{"compound": "NF3 on the (101) surface of α-cristobalite SiO2 carrying 4.9 F atoms per nm²", "system": "molecularly adsorbed at 0.61 per nm²", "method": "r2SCAN+rVV10", "shortest non-bonded adsorbate N to surface Si distance [Å]": 3.35, "largest change in F–N bond distance upon adsorption [Å]": -0.005}